When Pb2OF5 (C2/m) is calculated with DFT (PBEsol), the energy of formation is -1.83 eV/atom.
When an isolated sheet of Hf4 S3 Se2 Te3 (biaxial strain ε_∥ = +1%) is calculated with DFT (PBE), the work function is 4.92 eV.
We ran DFT (PBE) on Al1 Cr2 N3 Ti2 (P6₃mc) (biaxial ε_∥ = -1.5%, (0001) plane) and found that its lattice constant a is 2.940 Å, its lattice constant c is 22.75 Å, its density is 5.241 g/cm³, its mean distance to the nearest neighbour is 2.121 Å, its shortest distance from Al to its first shell of neighbours is 2.746 Å and its longest distance from Al to its first shell of neighbours is 2.940 Å.
We ran DFT-LDA on Li2AgSb (Cmcm) (+2.4% biaxial strain in the (001) plane, other dimensions held) (remark: without LO-TO splitting) and found that its top optical phonon is 380 cm-1.